{"compound": "LiSbSBr2", "space_group": "Cmcm", "method": "r2SCAN+rVV10", "net moment [μB per atom]": 0.00}
{"compound": "SrSnN2", "space_group": "P6_3/mmc", "method": "the Wannier-Mott model (on r2SCAN's masses and permittivity)", "radius of the exciton by the Wannier-Mott model [Å]": 30.7, "binding energy of the exciton by the Wannier-Mott model [eV]": 0.033}
{"compound": "monoclinic GaAlO3", "space_group": "C2/m", "method": "DFT (r2SCAN)", "density [g/cm³]": 4.89, "energy above competing phases [meV/atom]": 2, "cohesive energy [eV/atom]": 5.69}
{"compound": "Na2PdC2", "space_group": "P-3m1", "method": "a learned potential, at 300 K with vibrations, on a structure that the potential relaxed and DFT didn't", "volume at 300 K with vibrations by a learned potential [Å³ per atom]": 18.21}